Calculated properties

InGaS [P21/c] / r2SCAN+rVV10 / computed bandgap: 0.00 eV